Computed values

CsCl-type NbRu was studied in r²SCAN (remark: doubtful: it includes the strain energy of another functional's geometry), where its E_f equals -0.20 eV per atom. Co4VZrSi4 (space group C2/m) was studied in optB86b-vdW (remark: doubtful: it includes the strain energy of another functional's geometry), where its E_f equals -0.57 eV per atom. Within MACE-MPA-0 (machine-learned potential), TiNbN2 (space group Fd-3m) is found to have an E_f of -1.38 eV per atom. LiSbS2 (space group I4_1/amd) was studied in PET-MAD-S 1.6 (machine-learned potential), where its E_f equals -0.77 eV per atom.